At the band alignment (HSE06, as a correction to r2SCAN+rVV10) level, the chalcopyrite LiAlTe2 (101) surface (remark: from the mean of two faces 0.9 eV apart; about 0.3 eV more on a face of like energy) shows an E(O₂/H₂O) − E_V (HSE06, pH 7) of 0.60 eV and a minimum HSE06 band-edge margin of the lowest-energy surface for straddling the water redox potentials at neutral pH of 0.60 eV.
According to r2SCANh, Ag16ZrSi7S24 [P1] has a mean atomic volume of 21.8 Å^3/atom.
At the DFT-r2SCAN level, the (011) surface of TaVNi [Amm2] (no spin) shows a specific surface energy of 2.93 J m-2.
According to DFT-PBEsol, Ta2NbC2 [R-3m] has a bulk modulus B of 281 GPa.